First-principles data

* pristine monoclinic HfO2(-111), surface Hf atom (bonded to 6 O, and to Cl of the adsorbate; 1.3 Å below the adsorbate-free surface's top heavy atom; one of 3 alike) beside reacted SOCl2 (split into ClOS (on Hf and O) and Cl (on Hf)), adsorbed at an areal density of 0.76/nm²: r2SCAN ΔSCF on r2SCAN+rVV10 geometries (remark: its lab check passed, but had no case like this; other products may be lower; less sure for a transition metal in a compound) E_B(Hf 4f7/2) − E_B(substrate Hf 4f7/2) 0.11 eV, ΔBE_initial(Hf 4f7/2) vs. substrate peak 0.09 eV, Hf 4f7/2 XPS shift due to final-state effects, measured from the substrate's own peak 0.02 eV
* TiO2(101) (anatase, clean surface), etch step CF3I(g) → CF3 (on 1 O and 1 Ti) + I (on 1 Ti) (CF3I breaking its C-I bond), simulation box with 1.16 nm² in-plane area: HSE06-D3(BJ)//r2SCAN+rVV10 (remark: not checked against measurements) ΔE_ads prior to reaction (< 0 when bound) -0.63 eV, reaction energy ΔE_r (product relative to isolated reactants) -1.42 eV